Calculated properties

At the r²SCAN level, BaLa2WO7 (P2_1/c, #14) shows an electron Fröhlich coupling constant of 5.41, an electron polaron stabilization energy of 357 meV and an average longitudinal optical (LO) phonon energy of 61 meV.

According to r²SCAN, TmCuSi (P6_3/mmc, #194) has a single-axis rms displacement u_rms (Tm, 298 K) of 0.078 Å, a single-axis rms displacement u_rms (Cu, 298 K) of 0.094 Å and a single-axis rms displacement u_rms (Si, 298 K) of 0.079 Å.

At the r²SCAN with spin–orbit coupling level, CB electrons in BaAl2P2 (P2_1/c, #14) (remark: The undoped crystal's own electrons and holes change the coefficient by 10 μV/K or more up to 10¹⁸ per cm³ at 900 K, and the second set's often at heavier doping and lower temperature too. Those values hang on the gap, and on giving electrons and holes the same relaxation time. r2SCAN usually makes a gap too narrow. HSE06 gives these bands a gap of 1.56 eV) shows a Seebeck coefficient (1e+18 cm⁻³ doping, 600 K) of -667 μV K⁻¹, a Seebeck coefficient (1e+19 cm⁻³ doping, 600 K) of -469 μV K⁻¹, a Seebeck coefficient (1e+20 cm⁻³ doping, 600 K) of -276 μV K⁻¹ and a Seebeck coefficient (1e+21 cm⁻³ doping, 600 K) of -113 μV K⁻¹.

According to r²SCAN, Nb2AuSn (I4/mmm, #139) has an Eliashberg coupling constant λ of 0.23, a proportion of the total e-ph coupling strength λ carried by the three lowest-lying branches of 28 %, a superconducting Tc of 0.00 K, a superconducting critical temperature Tc (anisotropic calculation) of 0.00 K, a phonon-enhanced Sommerfeld coefficient of 3.5 mJ/(K² mol of formula units) and a N(EF) for both spins of 0.30 per eV per atom.

At the r²SCAN+U level, CaMn(SeO4)2 (I-4m2, #119) shows a specific isochoric heat capacity cv at T = 298 K of 0.583 kJ/(kg K).

According to r²SCAN with spin–orbit coupling, hole transport in MgP2 (P4_32_12, #96) has a Seebeck coefficient (1e+18 cm⁻³ doping, 300 K) of 657 μV K⁻¹, a Seebeck coefficient (1e+19 cm⁻³ doping, 300 K) of 459 μV K⁻¹, a Seebeck coefficient (1e+20 cm⁻³ doping, 300 K) of 268 μV K⁻¹ and a Seebeck coefficient (1e+21 cm⁻³ doping, 300 K) of 103 μV K⁻¹.

At the r²SCAN level, Cs3B6H12Se4Br (P6_3mc, #186) (300 K) shows a phonon frequency below which 50% of the heat is carried of 27 cm-1 and a phonon frequency below which 90% of the heat is carried of 52 cm-1.

According to r²SCAN+U and HSE06, MnV5O12 (C2, #5) (remark: signs depend on the cell's orientation) has a piezoelectric coefficient e14 of 0.01 C/m², a piezoelectric coefficient e16 of -0.20 C/m², a piezoelectric coefficient e21 of -0.19 C/m², a piezoelectric coefficient e22 of -0.34 C/m², a piezoelectric coefficient e23 of -0.02 C/m² and a piezoelectric coefficient e25 of 0.09 C/m².

According to HSE06 with spin–orbit coupling, CB electrons in tetragonal TlS (I4/mcm, #140) has a Seebeck coefficient (1e+18 cm⁻³ doping, 900 K) of -627 μV K⁻¹, a Seebeck coefficient (1e+19 cm⁻³ doping, 900 K) of -442 μV K⁻¹, a Seebeck coefficient (1e+20 cm⁻³ doping, 900 K) of -254 μV K⁻¹ and a Seebeck coefficient (1e+21 cm⁻³ doping, 900 K) of -110 μV K⁻¹.

At the r²SCAN level, CaAl2P2 (P6_3/mmc, #194) (600 K) shows a size of cubic forces relative to harmonic forces in per cent for classical thermal motion of 24, a percent 4-phonon contribution to τ⁻¹ of heat-carrying phonons of 12 and an off-diagonal contribution to lattice thermal conductivity in percent of 4.

At the r²SCAN+U+rVV10 level, CsW3Cl9 (P-3, #147) (600 K) shows a lattice thermal conductivity of 0.33 W/m-K, an isotopically pure κph of 0.34 W/m-K, a phonon thermal conductivity κph in grains of size 100 nm of 0.32 W/m-K, a lattice thermal diffusivity of 0.21 mm²/s, an isochoric heat capacity per unit volume of 1.63 MJ/(m³ K) and an anharmonic phonon line width in % of frequency (heat-capacity-weighted average) of 4.3.

According to r²SCAN, ZnSiAsP (Cc, #9) (remark: signs depend on the cell's orientation) has a piezoelectric coefficient e11 of -0.08 C/m², a piezoelectric coefficient e12 of -0.01 C/m², a piezoelectric coefficient e13 of -0.02 C/m², a piezoelectric coefficient e15 of 0.04 C/m², a piezoelectric coefficient e24 of -0.03 C/m² and a piezoelectric coefficient e26 of 0.01 C/m².